compound & system & theory & remark & segregation energy ΔE_seg from a bulk Ru substitutional site (negative if bound) [eV] \\
\hline
In at the (10-13)[1-210] symmetric tilt grain boundary in hcp Ru & substituting on the most compressed Ru site, one solute atom per 0.67 nm² & r2SCAN & this method missed its lab check & -0.32 \\